{"formula": "amorphous Se₇₆Sb₁₅Ge₉", "xc": "r2SCAN+D3", "remark": "a learned potential made the glass", "formation energy [eV/atom]": -0.085}
{"formula": "amorphous La₀.₅₄Si₀.₄₆O₁.₅₃N₀.₁₃", "xc": "DFT (r2SCAN)", "remark": "a learned potential made the glass", "formation energy [eV/atom]": -3.219}
{"formula": "amorphous As₅₂Te₄₈", "xc": "r2SCAN+D3", "remark": "a learned potential made the glass", "formation energy [eV/atom]": 0.111}
{"formula": "amorphous Te₇₃As₂₇", "xc": "r2SCAN+D3", "remark": "a learned potential made the glass", "formation energy [eV/atom]": 0.115}
{"formula": "amorphous Al45Si39Sc16 oxide", "xc": "DFT (r2SCAN)", "remark": "a learned potential made the glass", "formation energy [eV/atom]": -3.110}
{"formula": "amorphous SiO₂-Ta₂O₅-La₂O₃ (molar ratio 75:15.6:9.4)", "xc": "DFT (r2SCAN)", "remark": "a learned potential made the glass", "formation energy [eV/atom]": -3.046}
{"formula": "amorphous Te₇₈Ge₁₃Ga₉", "xc": "r2SCAN+D3", "remark": "a learned potential made the glass", "formation energy [eV/atom]": -0.008}
{"formula": "amorphous Si₀.₇₂Mg₀.₁₄Ti₀.₀₈Sc₀.₀₆O₁.₂₆N₀.₃₈", "xc": "DFT (r2SCAN)", "remark": "a learned potential made the glass", "formation energy [eV/atom]": -2.480}
{"formula": "amorphous Te₈₁Ge₁₂Sb₇", "xc": "r2SCAN+D3", "remark": "a learned potential made the glass", "formation energy [eV/atom]": 0.062}
{"formula": "amorphous Al42Si41Ta17 oxide", "xc": "DFT (r2SCAN)", "remark": "a learned potential made the glass", "formation energy [eV/atom]": -2.980}
{"formula": "amorphous S₆₂Ge₂₉Sb₉", "xc": "r2SCAN+D3", "remark": "a learned potential made the glass", "formation energy [eV/atom]": -0.260}
{"formula": "amorphous SiO₂-Sc₂O₃ (molar ratio 93.6:6.4)", "xc": "DFT (r2SCAN)", "remark": "a learned potential made the glass", "formation energy [eV/atom]": -2.994}
{"formula": "amorphous SiO₂-La₂O₃-Sc₂O₃-Ta₂O₅ (molar ratio 52.9:23.5:16.2:7.4)", "xc": "DFT (r2SCAN)", "remark": "a learned potential made the glass", "formation energy [eV/atom]": -3.382}
{"formula": "amorphous S₅₃.₆Se₂₆.₄Ge₂₀", "xc": "r2SCAN+D3", "remark": "a learned potential made the glass", "formation energy [eV/atom]": -0.125}
{"formula": "amorphous Al₂O₃-SiO₂-Ta₂O₅-Y₂O₃ (molar ratio 24.2:48.5:16.7:10.6)", "xc": "DFT (r2SCAN)", "remark": "a learned potential made the glass", "formation energy [eV/atom]": -3.096}
{"formula": "amorphous Al₂O₃-SiO₂ (molar ratio 47.1:52.9)", "xc": "DFT (r2SCAN)", "remark": "a learned potential made the glass", "formation energy [eV/atom]": -3.020}